DFT results

1. monoclinic Ti4Zr3N7 (C2/m), ε_[001] = -1.6%, uniaxial: PET-OMAD-S (machine-learned potential) elastic strain energy 3.306 meV per atom, uniaxial tensile stress (negative in compression) -6.429 GPa
2. Au2In3Sb (R3m), -2.25% biaxial strain in the (0001) plane, other dimensions held: PET-OMAD-S (machine-learned potential) elastic strain energy 12.33 meV per atom, mean in-plane normal stress in the tension-positive convention -3.758 GPa
3. trigonal NbTaC (P-3m1), under biaxial strain of +1.5% in the (11-20) plane: DFT-LDA elastic strain energy 9.379 meV per atom, mean in-plane normal stress in the tension-positive convention 7.492 GPa
4. hexagonal AgZr5Sb3 (P63/mcm), ε_[11-20] = +1.6%, uniaxial: PET-OMat-S (machine-learned potential) elastic strain energy 2.675 meV per atom, uniaxial tensile stress (negative in compression) 2.463 GPa
5. orthorhombic Ga2In2Se3Te (Fmm2), +1.8% shear deformation between [010] and [001]: PET-OMat-S (machine-learned potential) elastic strain energy 0.332 meV per atom, shear stress τ 0.196 GPa
6. half-Heusler TiPtGe (F-43m), +1% biaxial strain in the (111) plane: RPBE elastic strain energy 2.610 meV per atom, mean in-plane normal stress in the tension-positive convention 2.602 GPa
7. A-type Pr2O3 (P-3m1), -4.5% uniaxial strain along [1-100]: SevenNet-l3i5 (machine-learned potential) elastic strain energy 8.978 meV per atom, uniaxial tensile stress (negative in compression) -4.290 GPa
8. monoclinic ordered W0.5Mo0.5Si2 (C2/m), ε_[100] = -1%, uniaxial: PET-OMat-S (machine-learned potential) elastic strain energy 1.801 meV per atom, uniaxial tensile stress (negative in compression) -4.280 GPa
9. orthorhombic Al2MnTe4 (Fmm2), under biaxial strain of -0.8% in the (001) plane: MACE-MPA-0 (machine-learned potential) elastic strain energy 0.753 meV per atom, mean in-plane normal stress in the tension-positive convention -0.474 GPa
10. orthorhombic CuPt2Fe (Pmmm), uniaxially strained by +2% along [010], zero transverse strain: CHGNet 0.3.0 (machine-learned potential) elastic strain energy 2.772 meV per atom, uniaxial tensile stress (negative in compression) 3.322 GPa
11. trigonal MoHfSi2C4 (P3m1), (0001)-plane biaxial strain: -3%, cell clamped out of plane: PET-OMat-S (machine-learned potential) elastic strain energy 31.57 meV per atom, mean in-plane normal stress in the tension-positive convention -14.36 GPa
12. monoclinic Zn4Cd2PbSnTe8 (Pm), under biaxial strain of +1.2% in the (010) plane: r2SCAN meta-GGA elastic strain energy 1.406 meV per atom, mean in-plane normal stress in the tension-positive convention 0.629 GPa
13. orthorhombic AlAuPt10P2 (Pmmm), under biaxial strain of +0.75% in the (001) plane: DFT (PBE) elastic strain energy 1.059 meV per atom, mean in-plane normal stress in the tension-positive convention 1.321 GPa
14. tetragonal ordered Sc0.5Al0.5N (P4/mmm), ε_[100] = +1%, uniaxial: DFT (PBEsol) elastic strain energy 1.207 meV per atom, uniaxial tensile stress (negative in compression) 4.322 GPa
15. tetragonal ordered Mg0.5Zn0.5O (P-4m2), under biaxial strain of +1% in the (001) plane: PBE+D4 elastic strain energy 0.625 meV per atom, mean in-plane normal stress in the tension-positive convention 0.805 GPa
16. orthorhombic La2NCl3 (Ibam), under biaxial strain of +0.5% in the (001) plane: PET-MAD-S 1.6 (machine-learned potential) elastic strain energy 0.351 meV per atom, mean in-plane normal stress in the tension-positive convention 0.445 GPa